* a-InGaZnO4 (cooling rate 3 K/ps), O atom (bonded to 3 In and 1 Zn; 3.82 Å from the defect) at interstitial H (charge -1; as a hydroxyl; nearest metals In at 2.5 Å, Zn at 2.6 Å, In at 2.6 Å, Ga at 2.8 Å and Zn at 2.8 Å): r²SCAN (remark: not checked against measurements; a learned potential made the glass; it may ionize in a larger cell; metals trap two of the electrons, and in HSE06 such forms are almost never as stable as charge +1; without the cell's charged background, about 0.2 eV higher per unit of positive charge; with the core hole its sign may differ) initial-state contribution to the O 1s binding energy shift from the average over O atoms in the defect-free film -0.35 eV, defect-induced initial-state shift in the O 1s binding energy of the same atom -0.24 eV